Simulation summary

Calculations on the reaction O-H* + Hf(NMe2)4 → O-Hf(NMe2)3* + HNMe2 (Hf(NMe2)4 = tetrakis(dimethylamido)hafnium) on (0001)-oriented hexagonal La₂O₃ with a hydroxyl-terminated surface carrying 10.0 OH sites per nm² (surface cell area 1.20 nm², p = 10 Pa) with transition-state theory on optB88-vdW//r2SCAN+rVV10 (remark: r2SCAN+rVV10 missed its lab check on sticking probabilities; a lower path may exist; includes a rearrangement of the surface; other bonds change too; the slab has a lower form; the surface has many forms, and lower ones may exist) yield a lg(r_net / s⁻¹) per site, competing pathways excluded, T = 150 °C of 4.1, a lg(r_net / s⁻¹) per site, competing pathways excluded, T = 250 °C of 4.1, a lg(r_net / s⁻¹) per site, competing pathways excluded, T = 350 °C of 4.0 and a lg(r_net / s⁻¹) per site, competing pathways excluded, T = 450 °C of 3.3.

With transition-state theory on r2SCAN+rVV10, we obtain for H2O adsorbed on a full inhibitor layer of CF3COOH (bound by CF3COOH → C2OF3* + O* + ½ H2; 3.4 per nm²) on clean (110) facet of W (surface cell area 1.48 nm², p = 10 Pa) (remark: this method missed its lab check on layers' densities and losses) a base-10 logarithm of the equilibrium fractional coverage of the intact adsorbate at 250 °C, without reactions of -3.7.

With transition-state theory on ωB97M-V//r2SCAN+rVV10, we obtain for the reaction AlHMe2 → AlC2H6* + H* (AlHMe2 = hydridodimethylaluminium) at a full inhibitor layer of (dimethylamino)trimethylsilane (bound by SiMe3(NMe2) + H* → SiC3H9* + C2H7N; 2.8 per nm²), less one molecule per cell, on amorphous SiO₂ with 4.1×10¹⁴ OH/cm² (surface cell area 1.45 nm², p = 10 Pa) (remark: not checked against measurements; one patch of a glass that a learned potential made; the slab has a lower form; with estimated vibrations) a log10 of the first-order rate constant for reaction of the adsorbed species, in s⁻¹, at 250 °C of 4.9.

Calculations on H2O adsorbed on a full inhibitor layer of acetylacetone (enol) (bound by Hacac + OH* → C5H7O2* + H2O; 2.5 per nm²) on model Ru native oxide: disordered RuO₂ overlayer on Ru(0001), 3.8 OH per nm² (surface cell area 1.57 nm², p = 10 Pa) with transition-state theory on r2SCAN+rVV10 (remark: this method missed its lab check on layers' densities and losses; one patch of a glass that a learned potential made) yield a base-10 logarithm of the equilibrium fractional coverage of the intact adsorbate at 250 °C, without reactions of -1.1.

With transition-state theory on r2SCAN+rVV10, we obtain for trichloro(propyl)silane adsorbed on amorphous HfO₂ with 6.7×10¹⁴ OH/cm² (1.19 nm² of surface per supercell) (remark: not checked against measurements; includes a rearrangement of the surface; one patch of a glass that a learned potential made) an Arrhenius activation energy E_a,des for desorption of the intact molecule, T = 250 °C of 0.84 eV, a log10(ν_des / s⁻¹) for desorption of the intact molecule at 250 °C of 18.9, a log10 k_des (k_des in s⁻¹) for desorption of the intact molecule at 150 °C of 8.9, a log10 k_des (k_des in s⁻¹) for desorption of the intact molecule at 250 °C of 10.8, a log10 k_des (k_des in s⁻¹) for desorption of the intact molecule at 350 °C of 12.1 and a log10 k_des (k_des in s⁻¹) for desorption of the intact molecule at 450 °C of 13.0.

Calculations on H2 adsorbed on amorphous MoO3 with 4.1 OH per nm² (a model of molybdenum's native oxide), carrying the product of O-H* + Ru(acac)3 → O-Ru(acac)2* + Hacac (1.46 nm² of surface per supercell) with transition-state theory on optB88-vdW//r2SCAN+rVV10 (remark: not checked against measurements; one patch of a glass that a learned potential made; the precursor's own reaction is doubtful) yield an Arrhenius activation energy E_a,des for desorption of the intact molecule, T = 250 °C of 0.02 eV, a log10 k_des (k_des in s⁻¹) for desorption of the intact molecule at 150 °C of 12.1, a log10 k_des (k_des in s⁻¹) for desorption of the intact molecule at 250 °C of 12.2, a log10 k_des (k_des in s⁻¹) for desorption of the intact molecule at 350 °C of 12.2 and a log10 k_des (k_des in s⁻¹) for desorption of the intact molecule at 450 °C of 12.2.

Calculations on the reaction Hf(MeCp)2Me2 → C14H19Hf* + H* (by C-H scission; Hf(MeCp)2Me2 = dimethylbis(methylcyclopentadienyl)hafnium) at a full inhibitor layer of aniline (bound by aniline → C6H6N* + ½ H2; 1.9 per nm²), less one molecule per cell, on clean (0001) facet of Ru (1.57 nm² of surface per supercell) with r2SCAN+rVV10 yield an interatomic distance between the reacting carbon and hydrogen atoms at the transition state of 1.50 Å, an interatomic distance between the reacting hydrogen and ruthenium atoms at the transition state of 1.74 Å and an interatomic distance between the reacting carbon and ruthenium atoms at the transition state of 2.15 Å.

With rev-vdW-DF2//r2SCAN+rVV10, we obtain for MoO2Cl2 adsorbed on a full inhibitor layer of iodoethane (bound by EtI → C2H5* + I*; 2.6 per nm²), less one molecule per cell, on clean (110) facet of Mo (1.54 nm² of surface per supercell) (remark: not checked against measurements; its electronic state is in doubt) an E_ads of the molecule (negative = bound) of -3.30 eV.

Calculations on the reaction MoCl5 → MoCl5* (between the inhibitors) at a full inhibitor layer of benzenethiol (bound by PhSH → C6H5S* + ½ H2; 2.8 per nm²) on bare (100) face of TiN (1.78 nm² of surface per supercell) with rev-vdW-DF2//r2SCAN+rVV10 (remark: not checked against measurements; the inhibitors move aside, over an unknown barrier) yield a reaction energy with the products still adsorbed, referenced to the separated reactants of -2.31 eV.

With ωB97M-V//r2SCAN+rVV10, we obtain for the reaction N-H* + Hf(NEtMe)4 → N-Hf(NEtMe)3* + HNEtMe (Hf(NEtMe)4 = tetrakis(ethylmethylamido)hafnium) on amorphous Si3N4 with 4.3 F and 4.3 NH per nm² (1.16 nm² cell) (remark: not checked against measurements; its edge-sharing tetrahedra may be unusually reactive; one patch of a glass that a learned potential made; the slab has a lower form) a reaction energy with the products still adsorbed, referenced to the separated reactants of -1.80 eV, a reaction energy including product desorption, relative to the separated reactants of -1.12 eV and an energy of desorption of the volatile product of 0.68 eV.

With transition-state theory on optB88-vdW//r2SCAN+rVV10, we obtain for the reaction HfCpCl3 → Hf(C5H5)Cl2* + Cl* (HfCpCl3 = trichloro(cyclopentadienyl)hafnium) on clean (0001) facet of Co (surface cell area 0.84 nm², p = 10 Pa) (remark: r2SCAN+rVV10 missed its lab check on sticking probabilities) an activation energy for reaction out of the adsorbed state from the Arrhenius equation at 250 °C of 0.00 eV, a log10 of the first-order rate constant for reaction of the adsorbed species, in s⁻¹, at 250 °C of 12.4, a log10(k_rev/s⁻¹) at 250 °C of 9.8 and a log₁₀ of the forward reaction rate per surface site (s⁻¹) at 250 °C, back reaction ignored of 4.1.

Calculations on the initial uptake of MoOCl4 with no inhibitor on Ge(100)-(2×1):H with one H per dimer atom versus amorphous SiO₂ with 4.1 OH nm⁻² (precursor pressure of 10 Pa) with transition-state theory on rev-vdW-DF2//r2SCAN+rVV10 (no better than guessing on published processes) (remark: this method missed its lab check on sticking probabilities; first steps on ideal surfaces, not a film's selectivity; one patch of a glass that a learned potential made; the limits are for a further step that takes 1 s or no time; the slab has a lower form; this approach missed its lab check on selectivity; uptake on H-terminated Ge may be too low) yield a lower-bound log10 uptake selectivity (rate on H-terminated Ge over rate on SiO₂) at 250 °C of -2.7 and an upper-bound log10 relative uptake rate on H-passivated Ge with respect to SiO₂ at 250 °C of -1.4.

With transition-state theory on r2SCAN+rVV10, we obtain for tricarbonyl(trimethylenemethane)ruthenium adsorbed on a full inhibitor layer of (dimethylamino)trimethylsilane (bound by SiMe3(NMe2) → SiC4H12N* + CH3*; 0.9 per nm²) on bare a-Al₂O₃ (surface cell area 1.11 nm², p = 10 Pa) (remark: not checked against measurements; one patch of a glass that a learned potential made; with estimated vibrations) a base-10 logarithm of the equilibrium fractional coverage of the intact adsorbate at 250 °C, without reactions of -5.9.

With optB88-vdW//r2SCAN+rVV10, we obtain for the reaction SiC4H11* → C4H9* + SiH* + H* at a full inhibitor layer of butylsilane (bound by SiH3(nBu) → SiC4H11* + ½ H2; 6.1 per nm²) on bare Cu(111) (1.48 nm² cell) (remark: r2SCAN+rVV10 missed its lab check on layers' densities and losses; a higher saddle may lie on the way; a surface atom is also pulled from its site) an activation barrier of 2.04 eV.

Calculations on the reaction [C4H9O3P]H* + Hf(NMe2)4 → [C4H9O3P]Hf(NMe2)3* + HNMe2 (Hf(NMe2)4 = tetrakis(dimethylamido)hafnium) at a full inhibitor layer of butylphosphonic acid (bound by BuPO3H2 + OH* → PC4H10O3* + H2O; 1.4 per nm²) on amorphous WO₃ with an OH density of 4.1 nm⁻², as a model of native W oxide (1.46 nm² of surface per supercell) with optB88-vdW//r2SCAN+rVV10 (remark: not checked against measurements; may be too low, as electrons probably enter the slab's coarsely sampled conduction band; one patch of a glass that a learned potential made) yield a reaction energy with the products still adsorbed, referenced to the separated reactants of -2.43 eV and a reaction energy including product desorption, relative to the separated reactants of -1.69 eV.

Calculations on the reaction C2H5O* → C2H4O + H* at a full inhibitor layer of ethanol (bound by EtOH + OH* → C2H5O* + H2O; 5.7 per nm²) on model of the native oxide film on cobalt, wurtzite CoO(0001) with bridging OH at a surface density of 5.7 nm⁻² (1.40 nm² of surface per supercell) with HSE06-D3(BJ)//r2SCAN+rVV10 (remark: r2SCAN+rVV10 missed its lab check on layers' densities and losses; an unconfirmed saddle; the saddle may be that of another motion) yield an activation barrier of 1.31 eV.

With transition-state theory on r2SCAN+rVV10, we obtain for the reaction MoCl5 → MoCl4* + Cl* (opening one of the surface's Si-Ge bonds) on Si₀.₅Ge₀.₅(100) with OH on the Si end and H on the Ge end of each dimer, placed on alternate sides of the row (surface cell area 1.22 nm², p = 10 Pa) (remark: this method missed its lab check on sticking probabilities; one random arrangement of the alloy; the product can fall back, so it assumes a further step that takes 1 s; with estimated vibrations) a lg(r_net / s⁻¹) per site, competing pathways excluded, T = 150 °C of 0.2, a lg(r_net / s⁻¹) per site, competing pathways excluded, T = 250 °C of 2.5, a lg(r_net / s⁻¹) per site, competing pathways excluded, T = 350 °C of 2.2 and a lg(r_net / s⁻¹) per site, competing pathways excluded, T = 450 °C of 0.0.

With transition-state theory on optB88-vdW//r2SCAN+rVV10, we obtain for the reaction SiMe3(NMe2) → SiMe3* + NMe2* (SiMe3(NMe2) = (dimethylamino)trimethylsilane) on bare β-Mo2N(001) (surface cell area 1.44 nm², p = 10 Pa) (remark: r2SCAN+rVV10 missed its lab check on sticking probabilities; its electronic state is in doubt; r2SCAN+rVV10's magnetism here may be an artefact; the path was followed in a higher electronic state; the product can fall back, so it assumes a further step that takes 1 s; the slab has a lower form; with estimated vibrations) a lg(r_net / s⁻¹) per site, competing pathways excluded, T = 150 °C of -2.3, a lg(r_net / s⁻¹) per site, competing pathways excluded, T = 250 °C of -4.2, a lg(r_net / s⁻¹) per site, competing pathways excluded, T = 350 °C of -6.1 and a lg(r_net / s⁻¹) per site, competing pathways excluded, T = 450 °C of -7.5.

Calculations on HfCl4 adsorbed on a full inhibitor layer of butanal (bound by butanal → C4H7O* + ½ H2; 5.4 per nm²), less one molecule per cell, on bare Pt(111) (1.67 nm² cell) with optB88-vdW//r2SCAN+rVV10 (remark: not checked against measurements; the reference layer relaxed to a lower form) yield an E_ads of the molecule (negative = bound) of -1.03 eV.

Calculations on H2 adsorbed on a full inhibitor layer of ethanol (bound by EtOH + OH* → C2H5O* + H2O; 4.7 per nm²) on amorphous Ta₂O₅ with 4.7×10¹⁴ OH/cm² (1.27 nm² of surface per supercell) with rev-vdW-DF2//r2SCAN+rVV10 (remark: r2SCAN+rVV10 missed its lab check on layers' densities and losses; one patch of a glass that a learned potential made; the slab has a lower form) yield an E_ads of the molecule (negative = bound) of -0.08 eV.

Calculations on the reaction Si-H* + Ru(dmbd)(CO)3 → Si-Ru(CO)3(dmbd·H)* (Ru(dmbd)(CO)3 = tricarbonyl(2,3-dimethylbutadiene)ruthenium) on dimerized Si(100)-(2×1) slab bearing one OH per dimer along one side of the row and one H per dimer along the other (surface cell area 1.18 nm², p = 10 Pa) with transition-state theory on ωB97M-V//r2SCAN+rVV10 (remark: r2SCAN+rVV10 missed its lab check on sticking probabilities; the saddle may be that of another motion; with estimated vibrations) yield a log10 of the first-order rate constant for reaction of the adsorbed species, in s⁻¹, at 250 °C of -3.0.

With transition-state theory on r2SCAN+rVV10, we obtain for the reaction MoH2(C5H5)* + H2 → MoH3(C5H5)* + H* (with that H on an atom that held the fragment) on hydroxylated monoclinic ZrO2(-111), with 4.5 bridging OH per nm², carrying the product of O-H* + MoCp2H2 → O-MoH2(C5H5)* + CpH (surface cell area 1.33 nm², p = 10 Pa) (remark: not checked against measurements; a higher saddle may lie on the way; an unconfirmed saddle; from a constrained structure, not a true saddle) an activation energy for reaction out of the adsorbed state from the Arrhenius equation at 250 °C of 0.55 eV, a log10 A (s⁻¹), reaction from the adsorbed state, 250 °C of 11.2, a log10 of the first-order rate constant for reaction of the adsorbed species, in s⁻¹, at 250 °C of 5.9, a log10(k_rev/s⁻¹) at 250 °C of 3.6 and a log₁₀ of the forward reaction rate per surface site (s⁻¹) at 250 °C, back reaction ignored of -1.9.

With optB88-vdW//r2SCAN+rVV10, we obtain for the reaction Hf(NMe2)4 → C8H23HfN4* + H* (by C-H scission, on the surface's metal atoms; Hf(NMe2)4 = tetrakis(dimethylamido)hafnium) at a full inhibitor layer of (dimethylamino)trimethylsilane (bound by SiMe3(NMe2) → SiC5H14N* + ½ H2; 1.9 per nm²), less one molecule per cell, on bare c-TaN(100) (distorted) (1.54 nm² of surface per supercell) (remark: not checked against measurements; its electronic state is in doubt; no path to this product was searched; the ideal slab's distortion is peculiar to this cell) a reaction energy with the products still adsorbed, referenced to the separated reactants of -1.75 eV.